Relaxed structures from a DFT study of interstitial O at the threading screw (c-type) dislocation in AlN (P63mc)

They can include metastable forms and reference structures, such as a clean host or a free molecule. Learned potentials proposed many of the starting structures, and made any amorphous part.

The defect in the dipole's cell (Al336N336O), relaxed in r2SCAN:
673
Lattice="17.0646 -18.8737 2.4891 20.2065 18.8737 -2.4891 0 0 9.9566" pbc="T T T"
N 17.372 11.682 -1.354
N 26.643 11.676 -1.412
N 15.83 14.355 -1.38
N 20.455 11.698 -1.22
N 23.549 11.696 -1.238
N 18.903 14.414 -1.143
N 22.003 14.408 -1.073
Al 14.228 9.897 -1.032
Al 26.67 9.874 -0.86
Al 15.791 12.563 -0.864
Al 15.795 7.227 -0.822
Al 17.346 9.892 -0.776
N 20.441 17.117 -0.845
Al 25.107 7.192 -0.716
Al 20.447 9.894 -0.656
Al 23.556 9.892 -0.683
Al 18.894 12.595 -0.651
Al 25.117 12.578 -0.678
Al 18.893 7.195 -0.638
Al 21.999 7.195 -0.6
Al 22.004 12.59 -0.588
Al 17.329 15.292 -0.584
Al 17.339 4.506 -0.541
Al 23.556 4.499 -0.468
Al 20.442 4.5 -0.437
Al 20.447 15.286 -0.429
Al 18.895 1.81 -0.204
Al 22.002 1.806 -0.176
N 31.159 1.726 -0.148
N 4.915 4.516 -0.12
Al 17.315 -0.88 0.117
Al 20.436 -0.881 0.117
Al 1.799 0.888 0.055
Al 4.896 0.887 0.072
Al 32.816 0.857 0.131
Al 35.957 0.879 0.073
N 7.979 4.625 0.091
Al 14.12 -0.925 0.212
Al 23.549 -0.875 0.176
Al 7.937 0.932 0.242
N 9.329 2.082 0.169
N 32.805 4.473 0.179
Al 26.633 -0.875 0.371
N 29.946 0.895 0.38
N 9.596 7.22 0.403
Al 15.769 -3.582 0.508
Al 6.454 3.602 0.471
N 11.154 9.907 0.546
N 11.067 -4.508 0.605
Al 25.09 -3.566 0.583
N 11.155 4.512 0.589
N 29.779 -4.496 0.656
Al 11.056 1.499 0.673
N 29.667 4.438 0.711
Al 12.666 -3.535 0.832
Al 29.807 -1.081 0.839
Al 7.979 6.358 0.805
N 12.705 7.212 0.761
Al 26.629 -6.283 0.911
N 31.436 -1.902 0.949
Al 31.3 3.516 0.887
Al 9.445 3.778 0.879
N 28.183 7.176 0.911
N 14.256 9.904 0.869
Al 28.161 -3.607 0.98
N 12.865 1.964 1.045
N 26.633 9.872 1.04
N 15.809 12.604 1.03
N 7.977 -4.491 1.055
N 14.274 4.557 1.104
N 15.811 7.214 1.079
N 17.358 9.903 1.122
Al 11.13 -6.293 1.185
N 9.559 -1.742 1.218
N 26.562 4.523 1.186
Al 11.114 6.312 1.168
N 25.061 7.203 1.179
N 20.444 9.9 1.244
N 23.534 9.903 1.217
N 18.904 12.614 1.248
N 25.092 12.595 1.225
Al 9.571 -9.003 1.33
Al 29.738 -6.284 1.259
N 4.9 -4.476 1.337
Al 29.77 6.246 1.3
N 18.893 7.186 1.262
N 21.982 7.19 1.301
Al 12.67 9.006 1.315
N 21.996 12.608 1.312
N 17.358 15.33 1.309
N 17.336 4.475 1.359
N 23.515 4.484 1.434
Al 9.564 -3.623 1.511
Al 31.302 -3.631 1.529
N 6.427 -1.775 1.518
N 34.383 -1.725 1.531
N 20.427 4.477 1.464
Al 28.221 8.972 1.484
Al 14.226 11.696 1.451
N 20.453 15.311 1.469
Al 8.016 -6.306 1.555
N 3.346 -1.766 1.645
N 15.76 1.748 1.595
N 27.856 1.831 1.625
Al 12.697 3.684 1.563
Al 14.23 6.348 1.579
Al 15.784 9.011 1.615
N 18.865 1.769 1.697
N 21.951 1.772 1.726
N 24.975 1.771 1.657
Al 28.103 3.676 1.73
Al 26.632 6.322 1.683
Al 25.094 8.994 1.736
Al 26.652 11.649 1.67
Al 17.339 11.693 1.722
Al 15.781 14.393 1.671
Al 17.327 6.299 1.821
Al 18.888 8.993 1.798
Al 21.993 8.996 1.843
Al 23.55 11.69 1.84
Al 6.467 -3.61 1.909
Al 15.764 3.608 1.927
Al 20.434 6.297 1.932
Al 23.538 6.302 1.896
Al 20.442 11.693 1.856
Al 18.884 14.393 1.932
N 17.303 -0.931 2.012
N 20.429 -0.924 2.019
N 1.796 0.93 1.955
N 4.899 0.934 1.977
N 35.944 0.943 1.968
Al 25.071 3.609 2.031
Al 21.999 14.385 2.004
Al 3.355 -3.597 2.056
N 14.094 -0.978 2.132
N 23.544 -0.928 2.083
N 7.941 0.941 2.106
N 32.734 1.026 2.054
Al 18.871 3.602 2.098
Al 21.974 3.603 2.131
Al 7.883 -0.886 2.215
N 26.63 -0.945 2.249
Al 32.798 -0.885 2.154
Al 10.675 -0.727 2.197
Al 29.289 0.844 2.231
Al 14.127 0.947 2.2
Al 20.441 17.076 2.232
N 18.868 -14.371 2.31
N 18.873 -3.61 2.283
N 21.991 -3.608 2.314
Al 1.793 -0.904 2.341
Al 4.89 -0.908 2.318
Al 35.946 -0.899 2.311
N 15.739 -14.376 2.392
N 15.752 -3.62 2.403
Al 17.305 0.91 2.357
Al 20.41 0.911 2.407
Al 23.48 0.915 2.43
Al 26.425 0.893 2.405
N 10.963 0.991 2.428
N 6.473 3.626 2.376
N 17.313 -11.687 2.503
N 20.428 -11.671 2.479
N 18.874 -8.986 2.524
N 17.318 -6.3 2.503
N 20.432 -6.289 2.458
N 25.103 -3.605 2.484
N 23.525 -11.632 2.604
N 15.762 -9.006 2.633
N 21.984 -8.966 2.562
N 23.55 -6.286 2.563
N 14.19 -11.69 2.682
N 25.105 -8.971 2.745
N 14.206 -6.345 2.699
N 12.638 -3.686 2.737
Al 15.741 -1.77 2.744
Al 18.871 -1.781 2.692
Al 21.985 -1.78 2.726
N 29.709 -0.921 2.698
Al 3.352 1.787 2.651
Al 34.392 1.784 2.716
N 9.55 3.7 2.737
N 8.024 6.334 2.705
Al 17.316 -15.292 2.842
Al 20.421 -15.29 2.836
N 26.662 -6.284 2.811
Al 6.432 1.79 2.762
N 31.3 3.709 2.764
N 12.636 -9.004 2.889
Al 20.431 -4.473 2.939
N 28.207 -3.599 2.875
Al 25.093 -1.777 2.874
Al 14.208 -15.302 3.001
Al 18.877 -12.593 3.02
N 11.063 -11.704 3.002
Al 17.328 -4.479 2.983
Al 23.536 -4.472 3.041
Al 9.489 1.852 3.038
Al 4.908 4.492 2.955
Al 15.772 -12.599 3.118
Al 21.973 -12.578 3.073
Al 17.334 -9.898 3.143
Al 20.43 -9.88 3.11
Al 18.883 -7.181 3.082
Al 21.98 -7.167 3.116
N 11.083 -6.309 3.086
N 11.155 6.284 3.069
Al 23.52 -9.855 3.228
N 9.532 -9 3.228
Al 15.79 -7.209 3.2
N 29.777 -6.266 3.161
Al 14.242 -4.543 3.186
Al 7.976 4.529 3.222
Al 32.901 4.543 3.233
N 29.738 6.298 3.2
N 12.706 8.979 3.216
Al 14.226 -9.901 3.323
Al 25.083 -7.172 3.294
Al 26.626 -4.478 3.311
Al 12.728 -1.962 3.324
Al 28.223 -1.77 3.253
Al 31.381 1.989 3.336
N 14.267 11.673 3.35
Al 12.663 -12.605 3.368
N 9.425 -3.728 3.381
N 31.323 -3.526 3.427
N 28.19 8.986 3.384
Al 26.633 -9.864 3.479
Al 12.677 -7.212 3.482
N 7.957 -6.335 3.456
N 12.666 3.525 3.462
N 14.245 6.276 3.473
Al 9.563 7.202 3.473
N 15.807 8.978 3.513
Al 11.118 -9.914 3.629
Al 28.189 -7.171 3.59
N 28.053 3.822 3.572
N 26.587 6.358 3.583
N 25.071 9.007 3.636
Al 11.121 9.896 3.626
N 17.374 11.672 3.619
N 26.634 11.669 3.571
N 15.859 14.35 3.557
Al 11.101 -4.519 3.67
Al 29.733 -4.478 3.742
Al 11.07 4.502 3.687
N 17.344 6.27 3.721
N 18.905 8.975 3.697
N 21.992 8.988 3.745
N 23.545 11.705 3.74
Al 9.566 -7.217 3.843
N 6.429 -3.577 3.818
N 10.965 -1.377 3.799
N 29.617 1.518 3.818
N 15.781 3.564 3.818
Al 29.756 4.516 3.795
N 20.439 6.275 3.832
N 23.526 6.285 3.799
N 20.456 11.694 3.758
N 18.915 14.399 3.834
N 25.067 3.584 3.943
Al 12.659 7.196 3.85
Al 14.226 9.885 3.949
N 22.008 14.409 3.906
N 3.341 -3.569 3.956
N 32.831 -0.81 4.044
N 18.88 3.573 3.997
N 21.974 3.574 4.031
Al 28.214 7.198 3.977
Al 31.186 -1.752 4.142
N 7.906 -0.868 4.063
N 14.121 0.866 4.115
Al 26.66 9.876 4.122
Al 15.799 12.561 4.101
N 20.462 17.111 4.134
Al 7.966 -4.598 4.17
Al 9.287 -2.057 4.202
N 1.795 -0.874 4.24
N 4.882 -0.874 4.218
N 35.961 -0.865 4.205
N 26.525 0.86 4.246
Al 14.193 4.49 4.158
Al 15.772 7.193 4.156
Al 17.34 9.881 4.199
N 17.305 0.876 4.25
N 20.42 0.881 4.306
N 23.51 0.883 4.332
Al 12.457 1.769 4.275
Al 27.916 2.088 4.278
Al 26.583 4.629 4.322
Al 18.88 7.19 4.338
Al 25.076 7.235 4.268
Al 20.441 9.892 4.322
Al 23.544 9.906 4.297
Al 18.896 12.584 4.326
Al 25.116 12.584 4.301
Al 4.899 -4.502 4.415
Al 17.308 4.495 4.435
Al 21.985 7.199 4.38
Al 22.002 12.593 4.391
Al 17.345 15.268 4.395
Al 20.425 4.5 4.541
Al 23.528 4.508 4.508
Al 20.453 15.282 4.548
N 15.808 -1.825 4.64
N 18.9 -1.808 4.591
N 22.021 -1.804 4.627
Al 34.363 -1.786 4.59
N 3.388 1.816 4.551
Al 15.703 1.804 4.615
N 34.488 1.847 4.602
N 17.315 -15.253 4.741
N 20.428 -15.256 4.736
Al 3.345 -1.804 4.729
Al 6.431 -1.808 4.653
N 6.522 1.814 4.664
N 20.45 -4.491 4.841
N 25.181 -1.797 4.779
Al 18.855 1.809 4.768
Al 21.966 1.813 4.815
Al 25.054 1.82 4.8
N 14.199 -15.238 4.891
N 18.881 -12.571 4.92
N 17.336 -4.505 4.882
N 23.577 -4.485 4.944
N 9.702 1.861 4.896
N 4.943 4.507 4.858
N 15.765 -12.568 5.017
N 21.99 -12.561 4.975
N 17.333 -9.891 5.042
N 20.441 -9.875 5.011
N 18.89 -7.189 4.983
N 22.003 -7.175 5.017
Al 1.829 0.89 5.034
Al 36.015 0.892 5.043
Al 17.311 -17.085 5.136
N 23.548 -9.861 5.128
N 15.791 -7.226 5.098
N 14.269 -4.616 5.082
Al 17.35 -0.882 5.085
Al 20.45 -0.881 5.095
Al 4.938 0.884 5.061
N 31.637 2.132 5.138
N 8.059 4.522 5.113
N 32.926 4.639 5.128
N 14.213 -9.877 5.221
N 25.118 -7.181 5.194
N 26.698 -4.488 5.207
N 12.913 -2.077 5.157
N 28.44 -1.756 5.216
Al 14.306 -0.928 5.237
Al 23.571 -0.875 5.158
Al 8.131 0.925 5.171
Al 32.995 0.953 5.204
N 12.656 -12.533 5.256
Al 26.736 -0.85 5.338
Al 18.876 -14.39 5.388
N 26.666 -9.879 5.378
N 12.65 -7.209 5.384
Al 18.893 -3.575 5.362
Al 21.999 -3.571 5.393
N 9.61 7.203 5.371
Al 15.777 -14.39 5.473
N 11.091 -9.892 5.529
N 28.229 -7.193 5.49
Al 20.439 -6.27 5.536
Al 15.794 -3.596 5.469
Al 6.48 3.585 5.465
N 11.153 9.889 5.525
Al 17.336 -11.693 5.582
Al 20.429 -11.681 5.557
Al 18.887 -8.981 5.601
Al 21.981 -8.966 5.642
Al 17.343 -6.285 5.577
Al 23.543 -6.266 5.642
N 11.089 -4.506 5.57
N 29.808 -4.515 5.637
Al 25.11 -3.564 5.569
Al 29.894 1.528 5.618
N 11.178 4.506 5.58
Al 23.516 -11.66 5.691
Al 15.798 -9.003 5.712
N 9.537 -7.205 5.744
Al 11.183 -1.502 5.653
N 29.764 4.504 5.692
N 12.702 7.195 5.747
Al 14.238 -11.674 5.756
Al 25.084 -8.971 5.822
Al 14.268 -6.351 5.79
Al 9.579 3.531 5.801
Al 8.019 6.301 5.777
N 14.258 9.882 5.848
Al 26.644 -6.274 5.886
Al 12.799 -3.774 5.867
Al 28.216 -3.567 5.925
Al 31.476 3.773 5.928
N 28.191 7.198 5.881
Al 12.678 -8.999 5.966
N 9.373 -1.962 6.015
N 14.264 4.487 6.041
N 26.644 9.896 6.022
N 15.842 12.542 6.002
Al 11.126 -11.684 6.085
Al 11.129 -6.306 6.15
N 7.965 -4.553 6.075
N 31.403 -1.857 6.052
N 28.078 1.951 6.111
N 15.806 7.189 6.052
N 17.366 9.876 6.098
Al 29.742 -6.295 6.247
N 12.68 1.738 6.21
N 26.61 4.552 6.221
Al 11.112 6.289 6.158
N 18.898 7.178 6.24
N 25.076 7.211 6.169
N 20.451 9.895 6.224
N 23.54 9.907 6.198
N 18.914 12.599 6.229
N 25.104 12.608 6.201
Al 9.574 -8.997 6.305
N 4.9 -4.468 6.315
N 17.34 4.477 6.337
Al 29.782 6.289 6.274
N 21.99 7.187 6.281
Al 12.672 8.992 6.295
N 22.004 12.608 6.291
N 17.375 15.295 6.303
N 20.441 4.473 6.442
N 23.538 4.476 6.408
Al 14.236 11.673 6.424
N 20.465 15.308 6.448
Al 9.542 -3.682 6.538
Al 31.337 -3.663 6.478
N 34.437 -1.774 6.488
N 15.814 1.776 6.519
Al 12.677 3.62 6.496
Al 14.226 6.302 6.533
Al 28.228 8.989 6.462
Al 8.01 -6.343 6.557
N 3.365 -1.762 6.631
N 6.477 -1.745 6.55
Al 29.882 -1.017 6.577
Al 15.785 8.99 6.589
Al 26.675 11.684 6.648
N 18.894 1.772 6.669
N 22.003 1.772 6.713
N 25.135 1.76 6.692
Al 28.19 3.651 6.662
Al 26.656 6.343 6.687
Al 25.105 9.007 6.719
Al 17.359 11.66 6.703
Al 15.835 14.294 6.676
Al 17.331 6.297 6.8
Al 18.896 8.982 6.777
Al 22.001 8.994 6.822
Al 20.454 11.688 6.836
Al 23.562 11.696 6.818
Al 6.474 -3.603 6.888
N 1.833 0.931 6.934
N 36.018 0.937 6.945
Al 15.773 3.611 6.905
Al 20.442 6.293 6.911
Al 23.55 6.299 6.874
Al 18.905 14.38 6.912
N 17.348 -17.051 7.033
Al 3.36 -3.594 7.039
N 17.348 -0.929 6.991
N 20.457 -0.921 6.996
N 4.949 0.935 6.957
N 33.021 0.92 7.05
Al 25.109 3.615 7.018
Al 22.012 14.386 6.982
N 14.301 -0.943 7.103
N 23.583 -0.924 7.052
Al 32.894 -0.912 7.099
N 30.14 0.641 7.118
N 8.154 0.98 7.092
Al 18.884 3.603 7.074
Al 21.995 3.604 7.115
Al 8.109 -0.943 7.16
N 26.774 -0.931 7.24
Al 11.577 0.711 7.19
Al 14.364 0.884 7.214
Al 20.454 17.075 7.209
N 18.889 -14.368 7.289
N 18.889 -3.608 7.263
N 22.004 -3.603 7.293
Al 1.811 -0.904 7.32
Al 4.929 -0.905 7.302
Al 35.969 -0.905 7.282
Al 17.351 0.912 7.332
Al 26.812 1.004 7.333
N 15.78 -14.355 7.371
N 20.441 -6.29 7.437
N 15.776 -3.622 7.376
N 11.271 -1.006 7.418
Al 20.447 0.913 7.384
Al 23.572 0.918 7.402
N 6.496 3.624 7.361
N 17.33 -11.677 7.482
N 20.442 -11.674 7.458
N 18.884 -8.984 7.502
N 21.994 -8.975 7.542
N 17.33 -6.299 7.479
N 23.555 -6.285 7.542
N 25.121 -3.596 7.465
N 23.55 -11.665 7.588
N 15.777 -8.989 7.613
Al 3.383 1.788 7.626
N 14.227 -11.637 7.657
N 25.106 -8.986 7.721
N 14.224 -6.328 7.692
N 12.695 -3.7 7.726
Al 18.9 -1.778 7.674
Al 22.011 -1.772 7.703
Al 6.507 1.773 7.698
Al 34.485 1.78 7.72
N 9.609 3.686 7.706
N 8.038 6.346 7.668
Al 17.34 -15.288 7.823
Al 20.441 -15.29 7.814
N 26.656 -6.317 7.783
N 28.2 -3.689 7.816
Al 15.814 -1.786 7.765
Al 25.139 -1.744 7.82
N 31.339 3.576 7.789
N 12.645 -8.984 7.868
Al 20.443 -4.473 7.918
Al 31.385 1.666 7.874
Al 4.921 4.487 7.937
Al 14.244 -15.27 7.961
Al 18.888 -12.591 7.999
N 11.089 -11.664 7.991
Al 17.343 -4.483 7.958
Al 23.545 -4.465 8.018
Al 12.754 -1.855 8.033
Al 15.788 -12.582 8.093
Al 21.985 -12.588 8.055
Al 17.342 -9.892 8.122
Al 20.436 -9.883 8.089
Al 18.89 -7.181 8.06
Al 21.987 -7.171 8.094
N 11.088 -6.281 8.051
N 29.777 -6.309 8.146
N 11.159 6.308 8.06
Al 23.529 -9.877 8.206
N 9.538 -8.974 8.207
Al 15.802 -7.199 8.187
Al 14.271 -4.525 8.213
Al 8.005 4.545 8.152
Al 32.901 4.468 8.244
N 29.732 6.227 8.178
N 12.707 8.995 8.194
Al 14.242 -9.87 8.305
Al 25.078 -7.189 8.272
Al 26.615 -4.522 8.277
Al 28.127 -1.936 8.345
O 29.864 -1.585 8.294
Al 9.521 1.963 8.293
N 14.263 11.683 8.325
Al 12.714 -12.522 8.36
N 31.424 -3.748 8.365
N 9.575 -3.527 8.436
N 12.819 3.726 8.365
N 14.285 6.333 8.434
N 28.195 8.962 8.363
Al 26.633 -9.882 8.455
Al 12.682 -7.194 8.456
N 7.997 -6.274 8.453
Al 9.565 7.209 8.457
N 15.817 9 8.489
Al 11.124 -9.886 8.612
Al 28.184 -7.192 8.572
N 28.184 3.442 8.585
Al 11.143 4.52 8.647
N 26.64 6.269 8.579
N 25.09 8.982 8.615
Al 11.12 9.901 8.603
Al 11.171 -4.5 8.668
Al 29.751 -4.521 8.708
N 17.357 6.281 8.702
N 18.909 8.98 8.678
N 21.998 8.985 8.722
Al 9.583 -7.193 8.834
N 6.459 -3.561 8.78
N 11.281 1.371 8.782
N 15.813 3.578 8.815
Al 29.791 4.419 8.761
N 20.449 6.275 8.811
N 23.54 6.273 8.772
Al 12.676 7.215 8.816
N 3.358 -3.568 8.937
N 25.084 3.564 8.908
N 32.892 -0.895 8.971
N 18.901 3.574 8.973
N 21.994 3.574 9.013
Al 28.231 7.169 8.97
Al 8.045 -4.489 9.129
Al 31.455 -2.04 9.066
N 8.116 -0.863 9.076
N 14.34 0.867 9.06
Al 9.776 -1.768 9.236
N 1.81 -0.875 9.22
N 4.933 -0.872 9.195
N 35.97 -0.873 9.183
N 17.363 0.877 9.231
Al 12.957 2.057 9.19
Al 14.274 4.598 9.157
N 20.449 0.88 9.281
N 23.556 0.873 9.29
N 26.722 0.865 9.26
Al 26.678 4.477 9.259
Al 4.928 -4.489 9.391
N 3.352 1.817 9.525
Al 6.533 -1.8 9.571
N 18.875 -1.806 9.575
N 22.003 -1.803 9.604
Al 34.397 -1.807 9.579
N 6.439 1.83 9.593
N 34.367 1.806 9.625
N 17.332 -15.253 9.724
N 20.444 -15.254 9.714
Al 3.374 -1.801 9.699
N 15.733 -1.81 9.667
N 25.128 -1.801 9.722
Al 15.81 1.81 9.656
Al 25.133 1.802 9.715
Al 28.292 1.753 9.708
N 20.438 -4.489 9.819
N 14.222 -15.254 9.866
N 18.883 -12.568 9.9
N 17.312 -4.498 9.861
N 23.562 -4.488 9.919
N 12.552 -1.861 9.891
N 15.766 -12.567 9.994
N 21.995 -12.565 9.955
N 17.324 -9.883 10.023
N 20.438 -9.874 9.99
N 18.879 -7.185 9.962
N 21.996 -7.175 9.994
Al 17.347 -17.087 10.118
N 23.546 -9.862 10.104
N 15.765 -7.201 10.085
N 14.19 -4.521 10.104
N 14.203 -9.885 10.206
N 25.108 -7.188 10.172
N 26.666 -4.514 10.182
N 28.184 -1.863 10.186
N 12.653 -12.583 10.261
Al 18.878 -3.575 10.34
Al 15.783 -14.388 10.445
Al 18.886 -14.388 10.366
N 26.665 -9.875 10.357
N 12.634 -7.207 10.356
Al 21.988 -3.571 10.37
Al 20.431 -11.681 10.535
N 11.085 -9.911 10.511
N 28.22 -7.19 10.472
Al 20.432 -6.269 10.514
Al 17.333 -11.689 10.559
Al 18.882 -8.979 10.58
Al 21.978 -8.966 10.618
Al 17.33 -6.279 10.56
Al 23.535 -6.267 10.618
Al 14.232 -11.69 10.742
Al 23.522 -11.659 10.661
Al 15.783 -8.992 10.693
N 9.54 -7.204 10.732
Al 25.08 -8.973 10.801
Al 14.226 -6.301 10.764
Al 12.67 -9 10.946
Al 11.116 -11.714 11.061
N 17.302 -17.06 12.019
